Computed values

## AlB2-type ScB2 [P6/mmm], (11-20) surface, 7.8 Å film
PBEsol results
surface energy: 3.25 J/m2

## WGe2 [I4/mmm], (001) surface, 12.3 Å film
PET-MAD-S 1.6 (machine-learned potential) results
surface energy: 1.33 J/m2

## TaMo [Cmmm], (100) surface, 11.2 Å film
PBE results
remark: doubtful: it includes the strain energy of another functional's geometry
surface energy: 3.24 J/m2

## WMoGe$_2$Si$_2$(110) slab [No. 12], 9.0 Å film
PET-OMat-S (machine-learned potential) results
surface energy: 1.71 J/m2

## SnSiO$_4$(010) slab [No. 65], 9.7 Å film
PBE+D3 results
surface energy: 1.50 J/m2

## TiSi [Cmmm], (100) surface, 7.2 Å film
PBEsol results
surface energy: 1.75 J/m2

## Ni3P2Cl2 [C2/m], (010) surface, 4.7 Å film
PBE results
surface energy: 0.37 J/m2

## NbMo [Cmmm], (010) surface, 6.9 Å film
PBE results
surface energy: 2.54 J/m2